Simulation summary

We ran PBEsol on tetragonal MoRe3 (space group I4/mmm) and found that its calculated density is 18.34 g/cm^3, its avg. NN distance r_NN is 2.757 Å, its length of lattice vector a is 3.899 Å, its unit-cell parameter c is 7.797 Å and its minimum nearest-neighbour distance for Mo is 2.757 Å.